DFT results

When ZrIrP (Pnma) is calculated with HSE06, the Eg (HSE06) is 0.00 eV. We ran HSE06 on CuP₂ScSe₆ (P3̄1c, No. 163) and found that its calculated E_gap is 1.69 eV.